Simulation summary

When a Sr substitutional on Y (Sr$_{\mathrm{Y}}$) (next to 12 Ni and 4 Y) in Y$_3$Ni$_8$Ag [R3m] (substituted fraction x = 1/9) is calculated with r²SCAN+SOC, the density of states within about 0.4 eV of the Fermi level is 0.803 states/eV per atom. We ran DFT (PBEsol) on Pd$_2$Au$_8$Al [C2/m] and found that its density of states within about 0.4 eV of the Fermi level is 0.361 states/eV per atom. When a C substitutional on B (C$_{\mathrm{B}}$) in YPt$_6$B$_2$ [P$\bar{3}$1m] (substituted fraction x = 1/6) is calculated with DFT (PBEsol), the density of states within about 0.4 eV of the Fermi level is 0.308 states/eV per atom. We ran HSEsol on the neutral Nb vacancy (V$_{\mathrm{Nb}}$) (site 3 of 3) in TiNb$_5$Mo$_6$ [Immm] (simulation box of 24 atoms) and found that its density of states within about 0.4 eV of the Fermi level is 0.793 states/eV per atom. When a Ge substitutional on Al (Ge$_{\mathrm{Al}}$) (10-fold site) in δ-FeAl$_3$Si$_2$ [Pbcn] (substituted fraction x = 1/12) is calculated with rMS-RPBEl (remark: doubtful), the density of states within about 0.4 eV of the Fermi level is 0.260 states/eV per atom. We ran HSE06 hybrid DFT on Zn substituting for In in PdAu5In2 [Pbam] (12.5% Zn) and found that its density of states within about 0.4 eV of the Fermi level is 0.278 states/eV per atom. We ran rev-vdW-DF2 on Ga$_3$B$_5$N$_4$As$_4$ [Cm] (remark: doubtful) and found that its density of states within about 0.4 eV of the Fermi level is 0.129 states/eV per atom. We ran HSE06 hybrid DFT on S substituting for P in Pd7SnP2Te2 [I4/mmm] (25% S) and found that its density of states within about 0.4 eV of the Fermi level is 0.337 states/eV per atom.